First-principles data

compound & space group & theory & remark & result & observed \\
\hline
La$_{4}$AsTe$_{3}$ & Cmmm, No. 65 & r2SCAN+rVV10 & - & magnetization M 0.00 μ_B/atom & - \\
antiperovskite Y$_{3}$TlC(210) & - & DFT (r2SCAN) & - & work function Φ 2.98 eV & - \\
V$_{2}$GaC & P6$_{3}$/mmc, No. 194 & DFT (r2SCAN) & - & mass density 6.48 g/cm³; energy above the convex hull of competing phases -59 meV/atom; cohesive energy of the solid 5.54 eV/atom; electronic DOS g(E$_{F}$) 0.58 per eV per atom & density 6.39 g/cm³ (theoretical density from lattice parameters) \\
Ta$_{3}$W$_{13}$ & Amm2, No. 38 & DFT (r2SCAN) & - & mass density 18.78 g/cm³; energy above the convex hull of competing phases 11 meV/atom; cohesive energy of the solid 8.04 eV/atom; electronic DOS g(E$_{F}$) 0.34 per eV per atom & - \\
SrRhZn$_{3}$ & P4/nmm, No. 129 & DFT (r2SCAN) & - & average volume per atom 20.6 Å³ per atom & - \\
LiMgAlH6 & R3 & hybrid DFT (HSE06) & - & calculated direct gap E$_{g}$^dir 4.29 eV & - \\
Zr$_{6}$PdZn & Pm$\bar{3}$, No. 200 & DFT (r2SCAN) & - & average volume per atom 20.6 Å³ per atom & - \\
Rb$_{2}$MnO$_{4}$ & Pnma, No. 62 & r2SCAN+U & the magnetic order is undecided & magnetization M 0.14 μ_B/atom & - \\